Compound, Symmetry, Theory, Result, experimental value
silver bismuth fluoride (AgBiF₄), "I4₁/amd, no. 141", r2SCAN, dE_g/dP -11.1 meV/GPa; theoretical ∂Eg/∂(ln V) 0.92 eV; theoretical rate of change of the minimum vertical gap with the natural logarithm of volume 0.76 eV; bulk modulus B 82.7 GPa, -
calcium phosphide (Ca₃P₂), "Ia-3, no. 206", r2SCAN+rVV10, dE_g/dP 4.0 meV/GPa; theoretical ∂Eg/∂(ln V) -0.17 eV; theoretical rate of change of the minimum vertical gap with the natural logarithm of volume -0.33 eV; bulk modulus B 43.5 GPa, -
calcium lutetium oxide (CaLu₂O₄), "Pnma, no. 62", r2SCAN, dE_g/dP -20.1 meV/GPa; theoretical ∂Eg/∂(ln V) 2.45 eV; theoretical rate of change of the minimum vertical gap with the natural logarithm of volume 2.45 eV; bulk modulus B 122 GPa, -
monoclinic K₂SnBr₆, -, r2SCAN+rVV10, dE_g/dP -59.1 meV/GPa; theoretical ∂Eg/∂(ln V) 0.91 eV; theoretical rate of change of the minimum vertical gap with the natural logarithm of volume 0.90 eV; bulk modulus B 15.4 GPa, K2SnBr6 (phase not stated): bulk modulus 12.5 GPa
KCu3Se2, C2/m, r2SCAN, dE_g/dP 25.0 meV/GPa; theoretical ∂Eg/∂(ln V) -1.07 eV; theoretical rate of change of the minimum vertical gap with the natural logarithm of volume -1.37 eV; bulk modulus B 42.8 GPa, -
mercury aluminum sulfide (HgAl₂S₄), "I-4, no. 82", r2SCAN, dE_g/dP 98.4 meV/GPa; theoretical ∂Eg/∂(ln V) -4.30 eV; bulk modulus B 43.7 GPa, -
C3H4KN3OS3, P-1, r2SCAN+rVV10, dE_g/dP -100 meV/GPa; theoretical ∂Eg/∂(ln V) 1.66 eV; theoretical rate of change of the minimum vertical gap with the natural logarithm of volume 1.66 eV; bulk modulus B 16.6 GPa, -
titanium tantalum oxide (TiTa₂O₆), "C2/m, no. 12", r2SCAN+U, dE_g/dP 0.4 meV/GPa; theoretical ∂Eg/∂(ln V) -0.09 eV; theoretical rate of change of the minimum vertical gap with the natural logarithm of volume -0.01 eV; volume scaling exponent of the magnetic moment 0.94; bulk modulus B 238 GPa, -
V₃Sb(PO₄)₄, "Pm, no. 6", r2SCAN+U, dE_g/dP -11.4 meV/GPa; theoretical ∂Eg/∂(ln V) 0.64 eV; theoretical rate of change of the minimum vertical gap with the natural logarithm of volume 0.04 eV; volume scaling exponent of the magnetic moment 0.05; bulk modulus B 56.2 GPa, -
Cu2CdGeTe2S2, C2, r2SCAN, dE_g/dP 54.2 meV/GPa; theoretical ∂Eg/∂(ln V) -3.38 eV; theoretical rate of change of the minimum vertical gap with the natural logarithm of volume -3.38 eV; bulk modulus B 62.3 GPa, -
Mg₄P₆N₁₂Te, "I-43m, no. 217", r2SCAN, dE_g/dP 55.1 meV/GPa; theoretical ∂Eg/∂(ln V) -8.46 eV; theoretical rate of change of the minimum vertical gap with the natural logarithm of volume -8.46 eV; bulk modulus B 153 GPa, -
silver indium fluoride (Ag₃InF₈), "P1, no. 1", r2SCAN, dE_g/dP -88.9 meV/GPa; theoretical ∂Eg/∂(ln V) 2.57 eV; theoretical rate of change of the minimum vertical gap with the natural logarithm of volume 1.13 eV; volume scaling exponent of the magnetic moment 0.85; bulk modulus B 28.9 GPa, -
RbBaAsS₄, "P2₁/m, no. 11", r2SCAN+rVV10, dE_g/dP -129 meV/GPa; theoretical ∂Eg/∂(ln V) 2.16 eV; theoretical rate of change of the minimum vertical gap with the natural logarithm of volume 2.16 eV; bulk modulus B 16.7 GPa, -
NiP2O7, R-3, r2SCAN+U, dE_g/dP 24.8 meV/GPa; theoretical ∂Eg/∂(ln V) -2.08 eV; theoretical rate of change of the minimum vertical gap with the natural logarithm of volume -2.54 eV; bulk modulus B 84.0 GPa, -
C₁₂H₂₀Cl₈N₂Ni₃O₂, "P-1, no. 2", r2SCAN+rVV10, dE_g/dP -53.9 meV/GPa; theoretical ∂Eg/∂(ln V) 1.01 eV; theoretical rate of change of the minimum vertical gap with the natural logarithm of volume 1.05 eV; volume scaling exponent of the magnetic moment 0.00; bulk modulus B 18.8 GPa, -
C20H14CdO10, P-1, r2SCAN+rVV10, dE_g/dP -50.2 meV/GPa; theoretical ∂Eg/∂(ln V) 0.91 eV; theoretical rate of change of the minimum vertical gap with the natural logarithm of volume 0.86 eV; bulk modulus B 18.1 GPa, -
MnSiN₂, "Pna2₁, no. 33", r2SCAN, dE_g/dP -13.0 meV/GPa; theoretical ∂Eg/∂(ln V) 2.51 eV; theoretical rate of change of the minimum vertical gap with the natural logarithm of volume 2.48 eV; volume scaling exponent of the magnetic moment 0.30; bulk modulus B 193 GPa, -
rhombohedral CsGeCl3, R3m, r2SCAN+rVV10, dE_g/dP -491 meV/GPa; theoretical ∂Eg/∂(ln V) 7.35 eV; theoretical rate of change of the minimum vertical gap with the natural logarithm of volume 7.35 eV; bulk modulus B 15.0 GPa, -
Mn₃(P₂O₇)₂, "P-1, no. 2", r2SCAN+U, dE_g/dP -31.7 meV/GPa; theoretical ∂Eg/∂(ln V) 0.45 eV; theoretical rate of change of the minimum vertical gap with the natural logarithm of volume 0.34 eV; volume scaling exponent of the magnetic moment 0.00; bulk modulus B 14.1 GPa, -
Zn2TeF8, C2/m, r2SCAN, dE_g/dP 10.3 meV/GPa; theoretical ∂Eg/∂(ln V) -0.70 eV; theoretical rate of change of the minimum vertical gap with the natural logarithm of volume -0.31 eV; bulk modulus B 68.1 GPa, -
SrLa₄ON₄, "I4/m, no. 87", r2SCAN, dE_g/dP -37.7 meV/GPa; theoretical ∂Eg/∂(ln V) 4.42 eV; theoretical rate of change of the minimum vertical gap with the natural logarithm of volume 3.55 eV; bulk modulus B 117 GPa, -
LaInTeO6, P312, r2SCAN, dE_g/dP 41.3 meV/GPa; theoretical ∂Eg/∂(ln V) -5.29 eV; theoretical rate of change of the minimum vertical gap with the natural logarithm of volume -5.40 eV; bulk modulus B 128 GPa, -
SrBi₄Fe₄TiO₁₅, "Cm, no. 8", r2SCAN+U, dE_g/dP 13.1 meV/GPa; theoretical ∂Eg/∂(ln V) -0.92 eV; volume scaling exponent of the magnetic moment 0.07; bulk modulus B 70.1 GPa, -
scandium tungsten oxide (Sc₂W₃O₁₂), "Pbcn, no. 60", r2SCAN, dE_g/dP 83.8 meV/GPa; theoretical ∂Eg/∂(ln V) -2.74 eV; theoretical rate of change of the minimum vertical gap with the natural logarithm of volume -3.33 eV; bulk modulus B 32.7 GPa, -